## bare monoclinic HfO2(001), surface Hf atom (bonded to 5 O, and to Cl of the adsorbate; 0.9 Å below the adsorbate-free surface's top heavy atom; Hf-O 1.93 to 2.18 Å, Hf-adsorbate Cl 2.79 Å) beside reacted Si2Cl6 (split into Cl4Si2 (on O) and 2 × Cl (on Hf)), coverage 0.95 per nm²
PBEsol ΔSCF on r²SCAN+rVV10 geometries results
remark: its lab check passed, but had no case like this; the surface is metastable, as it has a lower form; its calibration, in a metal, may not carry over; other products may be lower; less sure for a transition metal in a compound
Hf 4f7/2 binding energy (referenced to the vacuum level of the adsorbate-free surface, calibrated to one measured line): 21.93 eV